Simulation summary

W-O bond breaking by H2O2(aq), without O-O scission, in WO3 modeled as a WO2(OH)-OWO2OH cluster, extra explicit waters: 3, etchant: 1 M, path: new group binds to the metal first by ωB97M-V/SMD//B3LYP-D4 (remark: this method missed its lab check; includes the metal's uptake of water; the metal may hold too few waters; forms with a further bridge, which can be much lower, were left out) => ΔE(INT3) from separated reactants, intact bond and new non-H2O group on the metal -125.7 kJ mol⁻¹, electronic energy of TS4 (H transfer) relative to the separated reactants -61.5 kJ mol⁻¹, electronic energy of the fourth intermediate relative to the separated reactants (with the bond whole and a new group other than water on the metal) -111.4 kJ/mol, E_el(TS5, W–O cleavage) − E_el(separated reactants) -85.4 kJ mol⁻¹, E_elec(PC) rel. to isolated reactants -100.1 kJ mol⁻¹